Computed values

Task: estimate the RPBE result for the (1 1 0) Mg2FeRu(P2O7)2 surface (P-1) (remark: relaxed again to a volume 9% larger than its try's).
Answer: adsorption energy of H by RPBE -0.35 eV

Task: estimate the r2SCAN result for the (1 0 0) AgAsO3 surface (F-43m).
Answer: surface energy 0.97 J/m2

Q: What does the study of adsorption in HSE06+D4 (starting from r2SCAN+rVV10's structures) give for the (010) surface of Ba13In14OSe12 (Cm) (remark: on one of two sides that nearly tie)?
A: The adsorption energy of H by HSE06+D4 is 0.53 eV.

Q: What does r2SCAN give for Zr3C2O2 (R-3m)?
A: The density is 6.32 g/cm³, the energy above competing phases is 123 meV/atom, the cohesive energy is 7.47 eV/atom and the states at Fermi level is 0.05 per eV per atom.

Task: estimate the HSE06 result for Ca4(CN2)N2 (P-1).
Answer: volume 16.0 Å³/atom

Task: estimate the r2SCAN result for LuNiAs (F-43m).
Answer: net moment 0.00 μB/atom

Q: What does the study of adsorption in HSE06 (starting from r2SCAN's structures) give for the (001) surface of Ti28Au12Si2C21 (P1) (remark: on one of two sides that nearly tie)?
A: The adsorption energy of Cl by HSE06 is -1.17 eV.

Task: estimate the r2SCAN+rVV10 result for (CO2)(PF5)2 (R-3m).
Answer: energy of formation -2.53 eV/atom

Q: What does r2SCAN give for AlP (P2/m)?
A: The volume is 20.7 Å³/atom.

Task: estimate the r2SCAN+rVV10 result for Cs2AgBiBr6 double perovskite.
Answer: bulk modulus 28 GPa
As measured, it has a bulk modulus of 27.3 GPa.

Q: What does r2SCAN give for barium nickel oxide (BaNiO3) (R-3m)?
A: The density is 6.28 g/cm³, the energy above competing phases is 49 meV/atom and the cohesive energy is 4.95 eV/atom.

Task: estimate the r2SCAN result for the Sr-Ir-In compound SrIrIn4 (Pmma).
Answer: net moment 0.00 μB/atom

Task: estimate the r2SCAN result for Lu7Pt16Cu8Al (P4/mmm).
Answer: shear modulus 71 GPa and Young's modulus 188 GPa

Task: estimate the r2SCAN result for rubidium chromium oxide (Rb3Cr7O12) (C2/m).
Answer: shear modulus 73 GPa and Young's modulus 183 GPa

Q: What does r2SCAN give for Ru2B3 (P63/mmc)?
A: The energy of formation is -0.36 eV/atom.

Task: estimate the HSE06 result for Cu2TiO3 (P63/mmc) (no spin).
Answer: energy of formation -1.77 eV/atom

Q: What does r2SCAN give for Sc8C2N3 (C2/m)?
A: The net moment is 0.00 μB/atom.

Task: estimate the MS2 result for Rb2Si4O9 (P-1).
Answer: density 2.83 g/cm³
Experimentally, Rb2Si4O9 (amorphous) has a density of 2.862 g/cm³.

Q: What does r2SCAN+rVV10 give for AcSBr (R-3m)?
A: The density is 5.56 g/cm³ and the cohesive energy is 5.24 eV/atom.

Task: estimate the r2SCAN result for uranium cobalt carbide (UCoC2) (P4/nmm).
Answer: energy of formation -0.17 eV/atom

Task: estimate the the study of doping limits (r2SCAN+rVV10, against HSE06's band edges) result for CdGaPS (R3m).
Answer: p-type doping limit above the valence-band top 0.44 eV, n-type doping limit below the conduction-band bottom -0.01 eV and lower doping limit -0.01 eV

Task: estimate the r2SCAN result for the Ti-Pd-In compound Ti7Pd11In2 (P4/mmm).
Answer: net moment 0.00 μB/atom

Q: What does HSE06 give for Mg2RhTiTaO8 (C2)?
A: The theoretical band gap is 3.42 eV.

Q: What does r2SCAN+rVV10 give for tin antimonide (Sn4Sb3) (R-3m)?
A: The energy of formation is -0.01 eV/atom.

Q: What does r2SCAN give for hexagonal VB2?
A: The density is 5.18 g/cm³, the energy above competing phases is -61 meV/atom, the cohesive energy is 6.46 eV/atom and the states at Fermi level is 0.39 per eV per atom.
As measured, it has a density of 5.1 g/cm³ (hexagonal, theoretical density) and a cohesive energy of 6.43 eV per atom (hexagonal, atomization energy from thermochemical data at 298 K).

Task: estimate the r2SCAN result for titanium germanide (Ti3Ge) (P42/n).
Answer: net moment 0.00 μB/atom

Q: What does r2SCAN give for indium rhenium oxide (InReO4) (I41/a)?
A: The volume is 17.5 Å³/atom.

Task: estimate the r2SCAN result for the (11-20) Be4BPS4 surface (R3m).
Answer: surface energy 0.77 J/m2

Task: estimate the HSE06 with spin-orbit coupling result for Zn4Be12PoSe15 (Cm).
Answer: spin splitting at the conduction edge in HSE06 0.000 meV, linear coefficient of the conduction edge's spin splitting in HSE06 0.01 eV Å, share of Rashba's pattern in the conduction edge's spins in HSE06 0.00 %, valley splitting of the valence edge in HSE06 0.000 meV and excess of the least direct gap over the band gap with spin-orbit coupling in HSE06 0.00 eV

Q: What does r2SCAN give for the (100) surface of Sc3ZrRh4SbTe3 (P-43m) (remark: may be polar)?
A: The surface energy is 1.37 J/m2.

Q: What does HSE06 give for palladium oxide (PdO2) (C2/m)?
A: The theoretical least direct gap is 2.42 eV.

Q: What does r2SCAN give for a (0 0 1)-oriented surface of Sr-Ga compound SrGa4 (I4/mmm)?
A: The work function is 2.99 eV.